Calculated properties

Calculations on AlPO₄ with the CAN topology at 350 K and 5 bar (pure SF₆ gas) with VASP (PBE-D3) yield a Q_ads of 48.0 kJ mol⁻¹ and an intracrystal diffusional barrier of 1.13 RT.
Calculations on STF-type SiO2 at 340 K and 6 bar (Cl2 alone) with our DFT code (r2SCAN-D4) yield a Q_ads of 31.3 kJ mol⁻¹.
Calculations on AlAsO₄ with ATO topology at 300 K and 2.5 bar (pure CF₄ gas) with our DFT code (r2SCAN-D4) yield a Q_ads of 36.8 kJ mol⁻¹.
With our DFT code (PBE-D4), we obtain for STF-framework SiGeO₄ at a temperature of 365 K and a pressure of 6 bar (pure Cl₂ gas) a Q_ads of 36.8 kJ mol⁻¹ and an intracrystal diffusional barrier of 1.95 RT.